Computed values

| crystal | symmetry | theory | remark | energy of mixing from SrInAl2Sb and SrCdAl2Sb in the P3m1 structure [meV/atom] |
|---|---|---|---|---|
| trigonal Sr3Cd2InAl6Sb3 | P31m | PET-OMAD-S (machine-learned potential) | doubtful: the cell and its end members may not have kept one structure | 1.118 |